Simulation summary

Crystal, Case, Method, Strain energy E_s [meV/atom], "Uniaxial stress (+ tensile, − compressive) [GPa]"
fcc Cu, [110] axis strained uniaxially by -0.8%, GFN1-xTB (tight binding), 0.080, -0.313